DFT results

When rhombohedral Ta7Cu6 (space group #166) is calculated with PBEsol, the density of electronic states g(E) within roughly 0.4 eV on either side of the Fermi level is 0.770 states/eV per atom.

When orthorhombic Fe5Pd6Ge (space group #71) is calculated with PBEsol, the density of electronic states g(E) within roughly 0.4 eV on either side of the Fermi level is 0.785 states/eV per atom, the spin polarization ratio near the Fermi energy is -59.42 % and the largest single-site spin moment (m_max) is 2.948 μB.

We ran LDA on cubic CdIn3Ir4Rh4Al4 (space group #215) and found that its density of electronic states g(E) within roughly 0.4 eV on either side of the Fermi level is 0.357 states/eV per atom.

We ran PBEsol on trigonal ZrTaGaC (space group #164) (P-3m1-type order, 17% pairs of dissimilar atoms) and found that its density of electronic states g(E) within roughly 0.4 eV on either side of the Fermi level is 0.334 states/eV per atom.

When W4Ta3Mo9 (space group Pm-3m) is calculated with PBEsol, the density of electronic states g(E) within roughly 0.4 eV on either side of the Fermi level is 0.446 states/eV per atom.

We ran r2SCAN+rVV10 on tetragonal Ti2FeNi9 (space group #123) and found that its density of electronic states g(E) within roughly 0.4 eV on either side of the Fermi level is 0.418 states/eV per atom, its spin polarization ratio near the Fermi energy is -43.03 % and its largest single-site spin moment (m_max) is 3.337 μB.

When cubic MoCo2Al (space group #225) (spiral order, spins rotating in 90° steps) is calculated with PBEsol, the density of electronic states g(E) within roughly 0.4 eV on either side of the Fermi level is 1.071 states/eV per atom, the largest single-site spin moment (m_max) is 0.932 μB and the energy relative to the state initialized with parallel spins is 31.21 meV per Co atom.

We ran MVS on tetragonal Cr2MoZn12 (space group #87) (at the lattice parameters of Cr2MoAu12) (remark: doubtful: the average over energy may be far from the value at the Fermi level itself, and can even change the other way) and found that its density of electronic states g(E) within roughly 0.4 eV on either side of the Fermi level is 0.467 states/eV per atom.

When La6HfSc2 (space group C2/m) (C2/m order with 67% unlike pairs) is calculated with AM05, the density of electronic states g(E) within roughly 0.4 eV on either side of the Fermi level is 1.429 states/eV per atom.

We ran r2SCAN on orthorhombic Co4CO (space group #43) and found that its density of electronic states g(E) within roughly 0.4 eV on either side of the Fermi level is 0.772 states/eV per atom, its spin polarization ratio near the Fermi energy is -66.89 % and its largest single-site spin moment (m_max) is 1.718 μB.

We ran MS-PBEl on Zn3HfSnO7 (space group I4mm) and found that its density of electronic states g(E) within roughly 0.4 eV on either side of the Fermi level is 0.309 states/eV per atom.

When trigonal Ge9C7 (space group #156) is calculated with HSE06, the density of electronic states g(E) within roughly 0.4 eV on either side of the Fermi level is 0.185 states/eV per atom.